GGA-PBEsol gives ordered Si0.5Sn0.5 (space group #186) (biaxial ε_∥ = +3%, (0001) plane) a lowest Γ-point phonon frequency excluding acoustic modes (imaginary reported as negative) of 46.90 cm^-1. PET-OMat-S (machine-learned potential) predicts that In2Au2Sn3 (space group I4/mmm) has a lowest Γ-point phonon frequency excluding acoustic modes (imaginary reported as negative) of 19.06 cm^-1. LDA gives Ca2Cu5Al2 intermetallic (space group #123) a lowest Γ-point phonon frequency excluding acoustic modes (imaginary reported as negative) of -67.44 cm^-1. MACE-MPA-0 (machine-learned potential) gives the lithium iron lead oxide LiFePb2O6 (space group #87) a lowest Γ-point phonon frequency excluding acoustic modes (imaginary reported as negative) of -183.4 cm^-1. MACE-MPA-0 (machine-learned potential) gives V2CrFe9 (space group P4/mmm) a lowest Γ-point phonon frequency excluding acoustic modes (imaginary reported as negative) of 86.72 cm^-1. GGA-PBEsol predicts that ZnV2O6 (space group C2/m) (on the lattice of CdV2O6) has a lowest Γ-point phonon frequency excluding acoustic modes (imaginary reported as negative) of 101.1 cm^-1, a direction-averaged optical dielectric constant of 5.851 and a static refractive index n(0) averaged over directions of 2.419. GGA-PBEsol predicts that the chromium platinum gold phosphide CrPt4AuP (space group #123) has a lowest Γ-point phonon frequency excluding acoustic modes (imaginary reported as negative) of 59.95 cm^-1. PET-OMat-S (machine-learned potential) predicts that NbV4Ni intermetallic (space group #216) has a lowest Γ-point phonon frequency excluding acoustic modes (imaginary reported as negative) of 116.0 cm^-1.